First-principles data

rhombohedral Mg₂Cd₂S₃Se (space group R3m, No. 160)
functional: r²SCAN
electron band mass: 0.20 m_e

MnReIr8 (space group P4/m), spins up-up-down
functional: WC
largest local spin magnetic moment μ_spin: 2.409 Bohr magnetons

BeMnTe2 (space group I-42d), on the lattice of BeZnTe2
functional: PBEsol+DMFT
max. long-lived d moment (PM state): 4.795 Bohr magnetons
max. instantaneous d moment: 4.817 Bohr magnetons

PtPdSi (space group P4/nmm)
functional: r²SCAN
E_f: -0.7 eV atom⁻¹

ScIrCoGe (space group F-43m)
functional: r²SCAN
near-Fermi-level density of states (DOS, window half-width ≈ 0.2 eV): 0.295 states/eV per atom
average Fermi velocity: 5.241 10⁵ m/s
spin polarisation of the electronic states near the Fermi level: 79.46 %
largest local spin magnetic moment μ_spin: 1.309 Bohr magnetons

rock-salt NbC (space group Fm-3m), +3.38% shear strain between [110] and [001]
functional: HSE
remark: doubtful: the differences between the cells may be largely numerical noise or rounding
near-Fermi-level density of states (DOS, window half-width ≈ 0.2 eV): 0.287 states/eV per atom
average Fermi velocity: 10.14 10⁵ m/s

monoclinic NbAl₆ (space group C2/m, No. 12)
functional: r²SCAN
K0: 105 GPa

tetragonal HfIr (space group P4/mmm, No. 123)
functional: HSE12s
volume per atom: 17 Å³ per atom

tetragonal Ta₂Pd₂AlIn (space group P4̄m2, No. 115)
functional: HISS
calculated direct gap Eg,dir: 0.728 eV

rhombohedral PbSb₃ (space group R3̄m, No. 166)
functional: SCAN+rVV10
E_f: 0.0 eV atom⁻¹

Zn3Hg3S5Se (space group P1)
functional: GGA-PBEsol
E_f: -0.5 eV atom⁻¹

hexagonal HfNiAl (space group P6̄2m, No. 189)
functional: CHGNet 0.3.0 (machine-learned potential)
remark: doubtful: it relaxed to a cell whose proportions differ from the given one's by over 8%
volume per atom: 16 Å³ per atom

tetragonal Pd₈TeS (space group P4̄, No. 81)
functional: TM
near-Fermi-level density of states (DOS, window half-width ≈ 0.2 eV): 0.490 states/eV per atom

Rh6Al5Ga3 (space group Pm)
functional: r²SCAN
E_f: -0.9 eV atom⁻¹

tetragonal MnCuZn₆ (space group P4/mmm, No. 123), +2% biaxial strain in the (001) plane
functional: OFR2
magnetic moment per atom: 0.4 Bohr magnetons per atom

YLuBi2 (space group P4/mmm)
functional: HSE
remark: without LO-TO splitting
top zone-centre optical mode: 151 1/cm